{"compound": "OH adsorbed on the Ir(111) surface precovered with 13.6 × 10^14 F atoms/cm²", "system": "cell cross-section 1.03 nm^2", "method": "rev-vdW-DF2", "shortest O–Ir bond length between adsorbate and surface [Å]": 2.09, "O–H bond distance in the adsorbate [Å]": 1.01}